Computed values

With r²SCAN, we obtain for the (110) surface plane of Ca$_2$YAg (P4mm, no. 99) (film thickness 5.2 Å) a work function Φ of 2.84 eV. With GGA-PBEsol, we obtain for In2SeS (Pmn21) (remark: doubtful: it relaxed to a cell whose proportions differ from the given one's by over 8%) an average volume per atom of 24.4 A^3/atom. Calculations on lead at the germanium position in CoTl$_2$GeO$_6$ (R3, no. 146) (1 of 4 replaced) with GGA-PBEsol yield a substitution energy E$_{sub}$ of 2.46 eV. With r²SCAN+SOC, we obtain for Zr5RhZn4 (P4/mmm) (remark: doubtful: it includes the strain energy of another functional's geometry) a formation enthalpy of -0.42 eV/atom. With GGA-PBEsol, we obtain for a neutral vacancy on the manganese sublattice (next to 7 Co and 1 Ni) in Mn$_6$Co$_5$Ni (Immm, no. 71) (24-atom cell, chemical potentials of the pure elements) a ΔE$_f$ of 2.31 eV. Calculations on Pd$_6$BBi$_2$ (Fm$\bar{3}$m, no. 225) with GGA-PBEsol yield a lowest zone-center optical phonon frequency (negative if imaginary) of 55.14 cm^-1. With r²SCAN, we obtain for a neutral magnesium antisite on the gold site in KMgAuSe$_2$ (P2/c, no. 13) (30-atom cell, chemical potentials of the pure elements) (remark: doubtful) a ΔE$_f$ of -0.49 eV. Calculations on Cs$_2$MgH$_4$ (I4/mmm, no. 139) with GW (G₀W₀@r²SCAN) yield a calculated largest eigenvalue gap in the neighborhood of the Fermi level of 5.119 eV and a calculated electronic gap between occupied and empty levels of 5.119 eV. Calculations on TiRh2Ni (P4/mmm) with r²SCAN yield a unit-cell parameter a of 3.830 Å, a c-axis lattice parameter of 3.594 Å, a crystal density of 9.840 g/cc, an average nearest-neighbor distance ⟨d$_{NN}$⟩ of 2.626 Å and an average distance between Ni and its 12 nearest neighbours of 2.653 Å. With LDA, we obtain for sulfur at the nitrogen position (next to 3 Sc and 3 Ti) in Sc$_2$Ti$_2$N$_3$ (P$\bar{1}$, no. 2) (1 of 15 replaced) (remark: doubtful: it includes the strain energy of another functional's geometry) a substitution energy E$_{sub}$ of 2.19 eV. With optB88-vdW, we obtain for the (010) surface of Ca2AuGe2 (C2/m) (4.4 Å film) an electronic density of states near the Fermi level (within about 0.2 eV) of 0.628 states/eV per atom. Calculations on La$_2$Co$_2$BC$_3$ (P1, no. 1) with HSE yield a calculated energy gap of 0.00 eV. With DD-r²SCANH, we obtain for a neutral silicon antisite on the ruthenium site (site 1 of 3) in Ta$_2$Ru$_3$Si$_2$ (R3m, no. 160) (28-atom supercell) (remark: doubtful) a net magnetic moment of the simulation cell (spin only) of 0.500 μB and a largest atomic spin magnetic moment of 0.056 μB. Calculations on a neutral scandium antisite on the germanium site in ScFeGe (P4/nmm, no. 129) (24-atom supercell) with r²SCAN+rVV10 yield an electronic density of states near the Fermi level (within about 0.4 eV) of 0.606 states/eV per atom, a spin polarization near the Fermi level of -27.06 %, a net magnetic moment of the simulation cell (spin only) of 17.46 μB and a largest atomic spin magnetic moment of 2.793 μB. With r²SCAN+rVV10, we obtain for a neutral H interstitial in NaLa2FeO6 (R-3) (30-atom cell) a calculated largest eigenvalue gap in the neighborhood of the Fermi level of 1.087 eV and a calculated electronic gap between occupied and empty levels of 0.000 eV. Calculations on Rb$_2$MoWBr$_{12}$ (R$\bar{3}$m, no. 166) with BEEF-vdW yield a formation enthalpy of -1.01 eV/atom. Calculations on the (110) surface of Nb3Au2 (I4/mmm) (9.5 Å film) with r²SCAN yield a surface energy σ of 1.80 J m-2. With HSE, we obtain for the (100) surface plane of Al$_2$BP$_3$ (Imm2, no. 44) (film thickness 7.2 Å) a calculated smallest direct gap of 1.587 eV. With r²SCAN, we obtain for the (11$\bar{2}$0) surface plane of Ru$_5$Rh (P$\bar{6}$m2, no. 187) (film thickness 5.4 Å) a surface energy σ of 3.43 J m-2. With GGA-PBEsol, we obtain for Hf$_6$InN (R$\bar{3}$, no. 148) a C$_{33}$ of 238.4 GPa, a C$_{44}$ of 56.32 GPa, a ν$_H$ of 0.311, a longitudinal wave velocity of the polycrystalline aggregate of 3.988 km/s, a transverse acoustic velocity v$_T$ in polycrystalline form of 2.087 km/s and a θ$_D$ from the mean sound velocity of 259.8 K. Calculations on titanium at the scandium position (site 1 of 3) in ordered Sc$_{0.5}$Al$_{0.5}$N (P4mm, no. 99) (1 of 12 replaced) with PET-MAD-S 1.6+D3(BJ) (machine-learned potential) yield a substitution energy E$_{sub}$ of 0.10 eV. Calculations on a nanosheet of Ag$_2$TeI$_6$ (P$\bar{3}$1m, no. 162) (1L nanosheet) with HSE06+D3 yield an ionisation energy of 6.56 eV. With PET-OMAD-S (machine-learned potential), we obtain for the (100) surface of α-V2O5 (Pmmn) (5.3 Å film) a surface energy σ of 0.31 J m-2. With GGA-PBEsol, we obtain for the (100) surface of Co2N (Pnnm) (8.4 Å film) a surface energy σ of 2.39 J m-2.